Computed values

According to PBEsol, CoFe [Cmmm] (+2.25% uniaxial strain along [001], other dimensions held) has a mean nearest-neighbour (NN) spacing of 2.437 Å, a shortest Fe–X distance (X in the first shell) of 2.437 Å and a longest Fe bond length in the first coordination shell of 2.457 Å.